Simulation summary

AuNiTe2 (R-3m, #166) was studied in r2SCAN+rVV10, where its Au-site Vzz equals -38.6 ×10²¹ V/m² and its asymmetry parameter of the electric field gradient at Au equals 0.00.
Within DFT-r2SCAN, Ir4CaGe2 (P4_2/mnm, #136) is found to have an Ir-site Vzz of -13.9 ×10²¹ V/m² and an asymmetry parameter of the electric field gradient at Ir of 0.03.
Within DFT-r2SCAN, TaLaN3 (C2/m, #12) is found to have a La-site Vzz of -8.79 ×10²¹ V/m², an asymmetry parameter of the electric field gradient at La of 0.84, a La NQCC (absolute value) of 43.8 MHz, a highest pure quadrupole resonance frequency of lanthanum of 8.68 MHz, a Ta-site Vzz of 12.4 ×10²¹ V/m² and an asymmetry parameter of the electric field gradient at Ta of 0.28.
Within DFT-r2SCAN, Bi2IrSc5 (Pnma, #62) is found to have an Ir-site Vzz of 13.6 ×10²¹ V/m², an asymmetry parameter of the electric field gradient at Ir of 0.96, an Ir NQCC (absolute value) of 269 MHz and a highest pure quadrupole resonance frequency of iridium of 154 MHz.
Pt3Ni3Mo2 (Immm, #71) was studied in DFT-r2SCAN, where its Mo-site Vzz equals -1.77 ×10²¹ V/m², its Mo NQCC (absolute value) equals 0.942 MHz and its highest pure quadrupole resonance frequency of molybdenum equals 0.282 MHz.
Au3Pd3Mg (P6_3/m, #176) was studied in DFT-r2SCAN, where its Au-site Vzz equals 7.23 ×10²¹ V/m², its asymmetry parameter of the electric field gradient at Au equals 0.01, its Au NQCC (absolute value) equals 95.6 MHz and its highest pure quadrupole resonance frequency of gold equals 47.8 MHz.
CaIrIn (Pnma) was studied in DFT-r2SCAN, where its Ir-site Vzz equals -9.11 ×10²¹ V/m² and its asymmetry parameter of the electric field gradient at Ir equals 0.91.
ZnIr2Sc3 (Cmmm, #65) was studied in DFT-r2SCAN, where its Ir-site Vzz equals -2.61 ×10²¹ V/m², its asymmetry parameter of the electric field gradient at Ir equals 0.03, its Ir NQCC (absolute value) equals 51.5 MHz and its highest pure quadrupole resonance frequency of iridium equals 25.8 MHz.
ordered Hg0.2Cd0.8S (R3m, #160) was studied in r2SCAN+rVV10, where its Hg-site Vzz equals -0.70 ×10²¹ V/m², its asymmetry parameter of the electric field gradient at Hg equals 0.00, its Hg NQCC (absolute value) equals 6.55 MHz and its highest pure quadrupole resonance frequency of mercury equals 3.27 MHz.
AuCoSrP (P4/nmm, #129) was studied in DFT-r2SCAN, where its P-site Vzz equals 0.18 ×10²¹ V/m².
Ag2AuF3 (C2/m) was studied in DFT-r2SCAN, where its Au-site Vzz equals -28.0 ×10²¹ V/m², its asymmetry parameter of the electric field gradient at Au equals 0.16, its Au NQCC (absolute value) equals 371 MHz and its highest pure quadrupole resonance frequency of gold equals 186 MHz.
Within DFT-r2SCAN, InSr12Ba3 (P4/mmm, #123) is found to have an In-site Vzz of 8.80 ×10²¹ V/m², an asymmetry parameter of the electric field gradient at In of 0.00, an In NQCC (absolute value) of 164 MHz and a highest pure quadrupole resonance frequency of indium of 27.4 MHz.
Within DFT-r2SCAN, Ir2TiHfSr (I-4m2, #119) is found to have a Hf-site Vzz of 22.5 ×10²¹ V/m².
Mg2ScLa9 (P4/mmm, #123) was studied in DFT-r2SCAN, where its Sc-site Vzz equals -0.42 ×10²¹ V/m², its asymmetry parameter of the electric field gradient at Sc equals 0.00, its Sc NQCC (absolute value) equals 2.22 MHz and its highest pure quadrupole resonance frequency of scandium equals 0.476 MHz.
Zn3AuMg (P2_1/m, #11) was studied in DFT-r2SCAN, where its Au-site Vzz equals -18.5 ×10²¹ V/m² and its asymmetry parameter of the electric field gradient at Au equals 0.25.
InAu2PtBa8 (P2/m, #10) was studied in DFT-r2SCAN, where its Pt-site Vzz equals -10.3 ×10²¹ V/m², its asymmetry parameter of the electric field gradient at Pt equals 0.18, its Au-site Vzz equals 3.15 ×10²¹ V/m², its asymmetry parameter of the electric field gradient at Au equals 0.53, its Au NQCC (absolute value) equals 41.6 MHz and its highest pure quadrupole resonance frequency of gold equals 21.8 MHz.
Al4AgPtY2 (Amm2, #38) was studied in DFT-r2SCAN, where its Pt-site Vzz equals 13.3 ×10²¹ V/m², its asymmetry parameter of the electric field gradient at Pt equals 0.03 and its asymmetry parameter of the electric field gradient at Ag equals 0.40.
Within DFT-r2SCAN, Zn2IrMg3 (P2/m, #10) is found to have an Ir-site Vzz of -9.23 ×10²¹ V/m², an asymmetry parameter of the electric field gradient at Ir of 0.67, an Ir NQCC (absolute value) of 182 MHz and a highest pure quadrupole resonance frequency of iridium of 97.7 MHz.
Within r2SCAN+rVV10, AuBeCsS2 (Cmme, #67) is found to have an Au-site Vzz of -43.6 ×10²¹ V/m², an asymmetry parameter of the electric field gradient at Au of 0.92, an Au NQCC (absolute value) of 577 MHz and a highest pure quadrupole resonance frequency of gold of 326 MHz.
Within DFT-r2SCAN, Ga2PtSc3 (P4/mmm, #123) is found to have a Pt-site Vzz of -6.32 ×10²¹ V/m² and an asymmetry parameter of the electric field gradient at Pt of 0.00.
Within DFT-r2SCAN, YNi2Pt3 (P6/mmm) is found to have a Pt-site Vzz of -22.2 ×10²¹ V/m² and an asymmetry parameter of the electric field gradient at Pt of 0.39.
Sn4AuIr3La2 (P-4m2, #115) was studied in DFT-r2SCAN, where its Au-site Vzz equals 6.43 ×10²¹ V/m² and its asymmetry parameter of the electric field gradient at Au equals 0.00.
Within DFT-r2SCAN, Zn3Pt2IrY3 (P-62m, #189) is found to have a Pt-site Vzz of 21.5 ×10²¹ V/m² and an asymmetry parameter of the electric field gradient at Pt of 0.00.
Bi4PtRh (P2_1/c, #14) was studied in r2SCAN+rVV10, where its Pt-site Vzz equals -1.48 ×10²¹ V/m² and its asymmetry parameter of the electric field gradient at Pt equals 0.82.
Au2Pd5Mg2 (C2/m, #12) was studied in DFT-r2SCAN, where its Au-site Vzz equals 8.32 ×10²¹ V/m² and its asymmetry parameter of the electric field gradient at Au equals 0.24.
PtCoSc2C (P4/mmm, #123) was studied in DFT-r2SCAN, where its Pt-site Vzz equals 7.83 ×10²¹ V/m² and its asymmetry parameter of the electric field gradient at Pt equals 0.00.
SnPt2Pd2 (C2/m, #12) was studied in DFT-r2SCAN, where its Pt-site Vzz equals 7.78 ×10²¹ V/m² and its asymmetry parameter of the electric field gradient at Pt equals 0.93.
ZnAgPtLa2 (P2_1/m, #11) was studied in DFT-r2SCAN, where its Pt-site Vzz equals 31.1 ×10²¹ V/m² and its asymmetry parameter of the electric field gradient at Pt equals 0.39.
AuRh2Mg3 (Cmmm, #65) was studied in DFT-r2SCAN, where its Au-site Vzz equals 28.0 ×10²¹ V/m², its asymmetry parameter of the electric field gradient at Au equals 0.10, its Au NQCC (absolute value) equals 370 MHz and its highest pure quadrupole resonance frequency of gold equals 185 MHz.
Pu3AuNa4S8 (C2/m, #12) was studied in DFT-r2SCAN, where its Au-site Vzz equals 6.68 ×10²¹ V/m², its asymmetry parameter of the electric field gradient at Au equals 0.39, its Au NQCC (absolute value) equals 88.3 MHz and its highest pure quadrupole resonance frequency of gold equals 45.3 MHz.
Au2Pd3V2 (P-1, #2) was studied in DFT-r2SCAN, where its Au-site Vzz equals 4.51 ×10²¹ V/m² and its asymmetry parameter of the electric field gradient at Au equals 0.79.
Within DFT-r2SCAN, AuNb4Ta5 (P4/mmm, #123) is found to have an Au-site Vzz of -19.3 ×10²¹ V/m², an asymmetry parameter of the electric field gradient at Au of 0.00, an Au NQCC (absolute value) of 256 MHz and a highest pure quadrupole resonance frequency of gold of 128 MHz.